DFT results

Fe₃PdAl₄ [P2/m, monoclinic] | r²SCAN (remark: metallic, and in good metals electrons carry most of the heat) | B/G: 1.82 | longitudinal wave speed cL: 6.12 km/s | transverse wave speed cT: 3.45 km/s | mean sound speed: 3.83 km/s | Debye temperature: 485 K | minimum lattice thermal conductivity: 1.3 W m⁻¹ K⁻¹